Compound, Space group, Case, Functional, Remark, Result
monoclinic Mg₃Pt₂Ga₄, "C2/m, No. 12", -, WC, -, DOS within ~0.2 eV of EF 0.268 states/eV per atom
D019 Ni₃Sn, -, -, DFT-r2SCAN, -, DOS within ~0.2 eV of EF 0.562 states/eV per atom
monoclinic Pd₃Co₂In₂, "C2/m, No. 12", -, DFT (LDA), -, DOS within ~0.2 eV of EF 0.912 states/eV per atom; spin polarization near EF -51.07 %; maximum local spin moment 1.438 μB
rhombohedral Pd₆Se, "R3̄m, No. 166", -, MVS, "doubtful: the average over energy may be far from the value at the Fermi level itself, and can even change the other way", DOS within ~0.2 eV of EF 0.833 states/eV per atom
orthorhombic V₃TeSe, "Cmcm, No. 63", -, rev-vdW-DF2, doubtful, DOS within ~0.2 eV of EF 0.799 states/eV per atom
orthorhombic Hf₃B₄, "Immm, No. 71", at a pressure of 10 GPa, DFT-HSE06, -, DOS within ~0.2 eV of EF 0.204 states/eV per atom
tetragonal MnNi₂Al₅, "I4/mmm, No. 139", -, SCAN, -, DOS within ~0.2 eV of EF 0.252 states/eV per atom; spin polarization near EF -4.05 %; maximum local spin moment 3.046 μB
orthorhombic Pt₃Fe₃Cu₂, "Cmmm, No. 65", at the lattice parameters of Ni₃Fe₃Cu₂, DFT-HSE06, -, DOS within ~0.2 eV of EF 0.315 states/eV per atom; spin polarization near EF -36.74 %; maximum local spin moment 3.422 μB
tetragonal TiPt₆Sn, "P4/mmm, No. 123", -, DFT-HSE06, -, DOS within ~0.2 eV of EF 0.211 states/eV per atom; shear modulus (VRH average) 87.14 GPa; VRH-averaged elastic modulus E 233.2 GPa; C11 334.3 GPa; C12 198.6 GPa; C13 192.9 GPa
CaMgCu2Sb2, P-3m1, -, DFT-PBEsol, -, DOS within ~0.2 eV of EF 0.109 states/eV per atom
Ce2CuRuSi2, P-4m2, -, DFT-PBEsol, doubtful, DOS within ~0.2 eV of EF 2.321 states/eV per atom
YIr2In, P63/mmc, "+4.5% uniaxial strain along [1-100], other dimensions held", DFT-r2SCAN, "doubtful: the average over energy may be far from the value at the Fermi level itself, and can even change the other way", DOS within ~0.2 eV of EF 0.942 states/eV per atom
tetragonal CuNiO₂, "I4₁22, No. 98", biaxially strained by +1% in the (100) plane, DFT (LDA), -, DOS within ~0.2 eV of EF 0.681 states/eV per atom
orthorhombic Zr₂Ti₄FeAs₂, "Amm2, No. 38", at the lattice parameters of Hf₄Zr₂FeAs₂, DFT-PBEsol, -, DOS within ~0.2 eV of EF 1.069 states/eV per atom
tetragonal Ca₃CuN₂O, "P4/mmm, No. 123", +3% [001] uniaxial strain, PBEsol+U, -, DOS within ~0.2 eV of EF 0.525 states/eV per atom
CaAu5Si2, Immm, -1% uniaxial strain along [010], r2SCAN+SOC, -, DOS within ~0.2 eV of EF 0.300 states/eV per atom
CrAs2Se6, R3, +1.6% biaxial strain in the (0001) plane, r2SCAN+rVV10, -, DOS within ~0.2 eV of EF 0.560 states/eV per atom; spin polarization near EF 79.07 %; maximum local spin moment 2.924 μB; energy difference ΔE with respect to the unstrained lattice 2.472 meV/atom; ⟨σ∥⟩ (tension positive) 1.047 GPa
cubic TiGa₇, "Fm3̄m, No. 225", at the lattice parameters of TiAl₇, HSEsol, -, DOS within ~0.2 eV of EF 0.434 states/eV per atom
orthorhombic Ge₅Si₄C, "Imm2, No. 44", biaxially strained by -0.5% in the (001) plane, WC, -, DOS within ~0.2 eV of EF 0.097 states/eV per atom
Ti3TaIn2C2, P3m1, -, HISS+SOC, -, DOS within ~0.2 eV of EF 0.223 states/eV per atom
cubic BaFeO₃, -, -2.4% [111] uniaxial strain, DFT-r2SCAN, -, DOS within ~0.2 eV of EF 0.136 states/eV per atom; spin polarization near EF 59.62 %; maximum local spin moment 3.437 μB; energy difference ΔE with respect to the unstrained lattice 6.887 meV/atom; uniaxial stress (tension positive) -7.307 GPa
orthorhombic Ag₅In₄, "Immm, No. 71", at the lattice parameters of Ag₅Al₄, DFT-PBEsol, -, DOS within ~0.2 eV of EF 0.325 states/eV per atom
hexagonal Ni₂SnCuIn₂, "P6̄m2, No. 187", -, TM, -, DOS within ~0.2 eV of EF 0.577 states/eV per atom
Ti2SnSe6, P-31m, -, LDA+SOC, -, DOS within ~0.2 eV of EF 0.389 states/eV per atom
tetragonal Pd₅CuCd₄, "P4/mmm, No. 123", -, DFT-r2SCAN, -, DOS within ~0.2 eV of EF 0.257 states/eV per atom
monoclinic Pt₃AgNi₄, "P2/m, No. 10", -, TASK, -, DOS within ~0.2 eV of EF 0.885 states/eV per atom; spin polarization near EF -65.97 %; maximum local spin moment 0.920 μB
tetragonal Zr₂RuPt₃Si₄, "P4̄m2, No. 115", at a pressure of 15 GPa, LAK, -, DOS within ~0.2 eV of EF 0.312 states/eV per atom
trigonal BaZn₂Bi₂, "P3̄m1, No. 164", -, DFT-r2SCAN, -, DOS within ~0.2 eV of EF 0.063 states/eV per atom
CaMgMnGa2, P4/mmm, -, DFT-r2SCAN, -, DOS within ~0.2 eV of EF 0.360 states/eV per atom; spin polarization near EF 0.29 %; maximum local spin moment 1.878 μB
tetragonal V₃Ir₂, "P4/mmm, No. 123", -, EV93, -, DOS within ~0.2 eV of EF 0.977 states/eV per atom
hexagonal UAgGa, "P6₃/mmc, No. 194", -, PBEsol+SOC, -, DOS within ~0.2 eV of EF 1.531 states/eV per atom; maximum local spin moment 2.330 μB; maximum absolute local orbital moment 1.212 μB
orthorhombic NbGeO₄, "Cmmm, No. 65", "+2% biaxial strain in (001), no Poisson relaxation", SCAN, -, DOS within ~0.2 eV of EF 0.243 states/eV per atom